We ran derived from HSE06, and from a hydrogen-like model (on r2SCAN+rVV10's band mass), and from the study of a defect (r2SCAN+rVV10, against HSE06's band edges) on O on N's site in ZnGaGeN3 in Cc and found that its E_f(ionized donor, E_F = E_CBM) is 1.54 eV.
We ran derived from HSE06, and from a hydrogen-like model (on r2SCAN+rVV10's band mass), and from the study of a defect (r2SCAN+rVV10, against HSE06's band edges) on O on N's site in ZnIn2GeN4 in I-4 and found that its E_f(ionized donor, E_F = E_CBM) is 0.27 eV.